DFT (LDA) predicts that a two-dimensional crystal of BiSbIBr₅ (remark: doubtful: it includes the strain energy of another functional's geometry) has an alloy formation energy referenced to the corresponding BiSbI₆ and BiSbBr₆ sheets of 1.654 meV/atom.